First-principles data

- CoNi4Ru2Al4 (space group P3m1): DFT-PBEsol unit cell dimension a 4.033 Å, c-axis length 9.814 Å, D_calc 7.253 g/cc, mean distance to the closest neighbouring atom 2.408 Å, shortest Ni nearest-neighbour distance 2.418 Å, maximum distance from Ni to its first-shell neighbors 2.875 Å
- LaMoSbO6 (space group P312): DFT-HSE06 calculated band gap 1.5 eV